Simulation summary

Formula	Space group	Functional	Volume [Å³/atom]
Ru3CoAl6	P3m1	PET-OMat-S (machine-learned potential)	15
cubic RuSiV	F-43m	DFT-PBE	16